Calculated properties

Crystal & Case & Functional & Remark & Result \\
\hline
a-Si3N4 with an areal density of 4.3 per nm² for NH2 and 4.3 per nm² for NH & reaction Ru(tmm)(CO)3 → Ru(tmm)(CO)2* + CO (Ru(tmm)(CO)3 = tricarbonyl(trimethylenemethane)ruthenium) at a full inhibitor layer of hexafluoroacetylacetone (enol) (bound by Hhfac + NH2* → C5HO2F6* + NH3; 1.7 per nm²), slab cell with a surface area of 1.16 nm² & r²SCAN+rVV10 & an unconfirmed saddle; one patch of a glass that a learned potential made; the slab has a lower form & Bader net atomic charge of the reacting N at the saddle point -1.53 e; Bader net atomic charge of the reacting Ru at the saddle point 0.86 e; Bader net atomic charge of the reacting C at the saddle point 1.08 e \\
clean Ru(0001) & reaction C6H6N* + H2O → aniline + OH* at a full inhibitor layer of aniline (bound by aniline → C6H6N* + ½ H2; 1.9 per nm²), slab cell with a surface area of 1.57 nm² & r²SCAN+rVV10 & - & Bader net atomic charge of the reacting N at the saddle point -1.21 e; Bader net atomic charge of the reacting O at the saddle point -1.17 e; Bader net atomic charge of the reacting H at the saddle point 0.59 e \\
AlN(0001) with every outermost Al atom capped, 75% by NH2 and 25% by NH3 & reaction N-H* + MoCp2H2 → N-MoH(C5H5)2* + H2 (MoCp2H2 = bis(cyclopentadienyl)dihydridomolybdenum), slab cell with a surface area of 1.00 nm² & r²SCAN+rVV10 & the polar slab has an unscreened field & Bader net atomic charge of the reacting N at the saddle point -1.54 e; Bader net atomic charge of the reacting Mo at the saddle point 1.51 e \\
H-terminated GaN(000-1) & reaction H(g) + H* → H2(g) (abstraction by a radical) at a surface N atom, θ(H) = 3/4, in-plane cell area 1.05 nm² & r²SCAN+rVV10 & - & Bader net atomic charge on the reacting N atom, transition state -1.31 e \\
bare Mo(110) & reaction Mo(NtBu)2(NMe2)2 → Mo(NtBu)2(NMe2)* + NMe2* (Mo(NtBu)2(NMe2)2 = bis(tert-butylimido)bis(dimethylamido)molybdenum) at a full inhibitor layer of trimethoxy(propyl)silane (bound by Si(nPr)(OMe)3 → SiC5H13O2* + CH2O* + ½ H2; 2.0 per nm²), 1.54 nm² cell & r²SCAN+rVV10 & the inhibitors move aside, over an unknown barrier & Bader net atomic charge of the reacting N at the saddle point -1.13 e \\